Simulation summary

Crystal	System	Functional	Remark	ΔE relative to wurtzite [meV per formula unit]
zinc blende AlN with Zn on 4.17% of the cation sites and O on 4.17% of the anion sites	stress-free, one quasi-random Al46Zn2N46O2 cell	HSE06 on r²SCAN+rVV10 geometries	not checked against measurements	48.4
rock salt-type GaN:Sr,Ti (4.17% Sr, 4.17% Ti, relative to all cations)	stress-free, one quasi-random Ga44Sr2Ti2N48 cell	HSE06 on r²SCAN+rVV10 geometries	the same calculation in r2SCAN+rVV10 missed its lab check	848.9